* PbGe2F6 in C2/m: OFR2 electron effective mass m* 0.77 m₀
* YAgSe2 in P2/m: WC (remark: doubtful) electron effective mass m* 0.51 m₀
* Mg2PtS4 in Imma: v2-sregTM (remark: doubtful: the gap is so narrow that the bands may be inverted) electron effective mass m* 0.38 m₀
* Na3TaTe4 in R3m: DFT (PBEsol) electron effective mass m* 0.59 m₀
* ordered HfSi0.5Ge0.5O4 in I-4m2: r2SCAN meta-GGA electron effective mass m* 0.59 m₀
* BaSr2Si3O9 in R3m: HSE06 hybrid DFT electron effective mass m* 0.42 m₀
* Sr3AsSb in Pmmn: mBEEF electron effective mass m* 0.54 m₀
* Zn3SiGe2C3S3 in P31m: WC electron effective mass m* 0.34 m₀
* Rb2TeBr4I2 in I4/m: r2SCAN+rVV10 electron effective mass m* 0.48 m₀
* BeMgGe2N4 in Ama2: HSE06 hybrid DFT electron effective mass m* 0.27 m₀
* Sn4PtS10 in C2/m: N12 electron effective mass m* 0.62 m₀
* LiPb2Cl5 in P1: DFT (PBEsol) electron effective mass m* 0.67 m₀
* In2Ga3P3S3 in Pmm2: TASK electron effective mass m* 0.30 m₀
* SrPb2I6 in C2/m: r2SCAN+rVV10 electron effective mass m* 0.38 m₀
* BaSrSnO4 in Cmc2_1: r2SCAN meta-GGA electron effective mass m* 0.39 m₀
* InGa2BNP3 in P1: vdW-DF2 electron effective mass m* 0.22 m₀